* La₄GaAsSe₂ (#10): r2SCAN+rVV10 ΔEf -1.7 eV atom⁻¹